AlH₃ adspecies on the Al termination of NiAl(100); rev-vdW-DF2; shortest adsorbate-surface Al-Al bond length: 2.55 Å; nearest-neighbour Al_ads–Ni_surf distance: 2.88 Å; nearest-neighbour H_ads–Al_surf distance: 1.69 Å; maximum Al–H bond distance in the adsorbate: 1.87 Å
AlCl₃ adspecies on the Al termination of Ni₂Al₃(101̄1); rev-vdW-DF2; shortest adsorbate-surface Al-Al bond length: 2.52 Å; nearest-neighbour Cl_ads–Al_surf distance: 2.38 Å; maximum Al–Cl bond distance in the adsorbate: 2.35 Å
AlH(CH₃)₂ on the Al-precovered (15.8 atoms nm⁻²), Al/Rh-terminated RhAl(110) surface, surface cell area 1.01 nm²; rev-vdW-DF2; shortest adsorbate-surface Al-Al bond length: 2.78 Å; nearest-neighbour H_ads–Al_surf distance: 1.72 Å; aluminum–carbon bond length in the adsorbate: 1.98 Å; aluminum–hydrogen bond length in the adsorbate: 1.80 Å
AlFI2 adsorbed on Al-terminated D023-ZrAl3(110); rev-vdW-DF2; shortest adsorbate-surface Al-Al bond length: 2.79 Å; nearest-neighbour Al_ads–Zr_surf distance: 2.80 Å; nearest-neighbour F_ads–Al_surf distance: 1.89 Å; nearest-neighbour I_ads–Al_surf distance: 2.85 Å; aluminum–fluorine bond length in the adsorbate: 1.85 Å; maximum Al–I bond distance in the adsorbate: 2.71 Å